DFT results

When v_O-Ti_Zr in monoclinic zirconium oxide (+1 charge state, spin-1/2, at the O site with 3 Zr neighbors at an average distance of 2.09 Å, near-C1 symmetry) is calculated with DD-PBE0 on HSE06 geometries, the spin population summed over all O atoms is 0.10 electrons, the spin population summed over all Ti atoms is 0.86 electrons and the spin population summed over all Zr atoms is 0.04 electrons.